First-principles data

Compound & Space group & Case & Theory & Remark & Specific surface energy [J m⁻²] \\
\hline
CsRbOsO4 & I-4 & (100) surface, 16.6 Å film & mBEEF & doubtful: it includes the strain energy of another functional's geometry & 0.19 \\
iron(II) niobate (FeNb$_{2}$O$_{6}$) & C2/m & (0 0 1)-oriented surface, film thickness 6.0 Å & r²SCAN+rVV10 & - & 1.24 \\
Ge$_{3}$SiC$_{4}$(0 1 0) surface & Cm & film thickness 13.0 Å & r2SCAN & doubtful: it includes the strain energy of another functional's geometry & 0.91 \\
SrCuSn$_{2}$(0 0 1) surface & Cmcm & film thickness 4.5 Å & SOGGA & doubtful: it includes the strain energy of another functional's geometry & 0.86 \\
LaRhNiGa$_{2}$(1 0 0) surface & P4/nmm & film thickness 6.4 Å & PBEsol & - & 1.47 \\
Sc$_{3}$Ru$_{2}$Au(1 1 0) surface & P4/mmm & film thickness 9.2 Å & r2SCAN & - & 1.85 \\
In$_{3}$Ga$_{2}$Sb$_{5}$(1 0 0) surface & I$\bar{4}$m2 & film thickness 4.5 Å & optPBE-vdW & doubtful: it includes the strain energy of another functional's geometry & 0.41 \\
SrCu$_{4}$Ga$_{4}$(1 0 1) surface & I4/m & film thickness 7.9 Å & PET-OMat-S (machine-learned potential) & - & 0.85 \\
Cu2SiS2Se & Imm2 & (010) surface, 5.5 Å film & PET-MAD-S 1.6 (machine-learned potential) & - & 0.35 \\
tantalum monoxide (TaO) & Pm$\bar{3}$m & (1 1 0)-oriented surface, film thickness 9.9 Å & PBEsol & - & 2.98 \\
Rh$_{3}$Ni$_{4}$(1 0 1) surface & I4/mmm & film thickness 7.8 Å & SevenNet-l3i5 (machine-learned potential) & - & 2.35 \\
CaY$_{2}$Se$_{4}$(1 1 0) surface & Imma & film thickness 8.7 Å & HSEsol+SOC & doubtful: it includes the strain energy of another functional's geometry & 0.46 \\
RhNiCuZn(1 1 0) surface & F$\bar{4}$3m & film thickness 6.1 Å & MACE-MPA-0 (machine-learned potential) & - & 1.52 \\
TaW$_{2}$MoP$_{4}$(11$\bar{2}$0) surface & P$\bar{6}$m2 & film thickness 6.5 Å & optB88-vdW & doubtful: it includes the strain energy of another functional's geometry & 2.55 \\
ZrPtPdIn(1 1 0) surface & F$\bar{4}$3m & film thickness 4.6 Å & HSE06 & doubtful: it includes the strain energy of another functional's geometry & 1.37 \\
Fe3Pt4Ni2 & C2/m & (001) surface, 7.6 Å film & r2SCAN & - & 2.13 \\
Na$_{2}$HOBr(0 1 0) surface & P2$_{1}$/m & film thickness 3.7 Å & LDA & doubtful: it includes the strain energy of another functional's geometry & 0.39 \\
La3ZnIn2 & P-3m1 & (11-20) surface, 8.1 Å film & LDA & doubtful: it includes the strain energy of another functional's geometry & 0.92 \\
Y4C2Te & R-3m & (11-20) surface, 5.5 Å film & r2SCAN & - & 1.21 \\
Ti$_{6}$CSb$_{2}$(1 1 1) surface & Fm$\bar{3}$m & film thickness 14.3 Å & r2SCAN & - & 1.41 \\
Ti$_{3}$Mo$_{2}$(0001) surface & R$\bar{3}$m & film thickness 9.1 Å & EAM (force field) & - & 1.79 \\
BaSr$_{2}$Zn(1 1 0) surface & P4mm & film thickness 11.4 Å & r²SCAN+SOC & doubtful: it includes the strain energy of another functional's geometry & 0.43 \\
Sc$_{2}$Cu$_{2}$Sn(1 0 1) surface & P4/mbm & film thickness 4.7 Å & PBEsol & - & 1.57 \\
V$_{2}$W(10$\bar{1}$0) surface & P$\bar{3}$m1 & film thickness 7.3 Å & HSE06 & doubtful: it includes the strain energy of another functional's geometry & 3.12 \\